Computed values

| crystal | symmetry | system | method | remark | result |
|---|---|---|---|---|---|
| PtFe3 | #194 | (0001) facet, 10.6 Å slab | PBEsol | - | work function Φ 5.03 eV |
| NiFr2Cl6 | #225 | V_Cl (q = 0) defect, simulation box of 36 atoms | r²SCAN+rVV10 | - | net μ_spin per cell 1 Bohr magnetons; largest on-site spin moment 0.841 Bohr magnetons |
| Al5Ga3As8 | #8 | As_Ga (q = 0) defect (site 2 of 2), pure-element reservoirs, 64-atom supercell | r2SCAN | - | E_form 2.36 eV |
| MoCo4Pt | F-43m | neutral Pt vacancy, 24-atom cell, from the pure elements | PBEsol | - | E_form 3.14 eV |
| WNbSe2Te2 | #8 | Bi_Se defect (site 1 of 4), 25% Bi-doped | rev-vdW-DF2 | doubtful: the average over energy may be far from the value at the Fermi level itself, and can even change the other way | density of states within about 0.4 eV of the Fermi energy 0.637 states/eV per atom |
| InTe | #12 | V_In (q = 0) defect (site 1 of 3), simulation box of 36 atoms | rVV10 | doubtful | net μ_spin per cell 0.492 Bohr magnetons; largest on-site spin moment 0.090 Bohr magnetons |
| HgSr2Ge | #225 | (110) facet, 13.6 Å slab | HSE06 | - | theoretical energy gap 0.00 eV |
| Sn7ZrPt8 | #25 | pair in the middle configuration | r2SCAN | - | density of states within about 0.4 eV of the Fermi energy 0.356 states/eV per atom; pair association energy (negative favors association) 0.009 eV |
| SnHfSe4 | #11 | - | MS-B86bl | - | theoretical lowest direct bandgap 1.163 eV |
| MgRa2F6 | #139 | V_F (q = 0) defect (2-fold site), simulation box of 45 atoms | DD-RSH-CAM | - | theoretical largest eigenvalue gap in the neighborhood of the Fermi level 7.104 eV; theoretical HOMO-LUMO gap 3.580 eV; net μ_spin per cell 1 Bohr magnetons; largest on-site spin moment 0.029 Bohr magnetons |
| Al3GaAs2Sb2 | #156 | (11-20) facet, 10.4 Å slab | LAK | doubtful: it includes the strain energy of another functional's geometry | surface energy γ 0.56 J/m^2 |
| AuCsClF2 | #12 | - | HSE06 | doubtful: it relaxed to a cell whose proportions differ from the given one's by over 8% | formation energy -1.61 eV per atom |